DFT results

| crystal | case | method | remark | shortest Al–C bond [Å] | length of the longest aluminum–carbon bond [Å] | shortest Al–Mo bond length to the surface [Å] | maximum Al–Mo bond distance to the substrate [Å] | vertical distance above the highest heavy atom of the adsorbate-free surface [Å] |
|---|---|---|---|---|---|---|---|---|
| adsorbate-free Mo (110) facet | Al atom (in C2H6Al; bonded to 2 C, and to 3 Mo of the surface) of the adsorbed product of the step AlHMe2 → AlMe2* + H*, coverage 0.89 per nm² | r²SCAN+rVV10 | the product may have lower forms | 1.96 | 2.09 | 2.69 | 2.79 | 2.2 |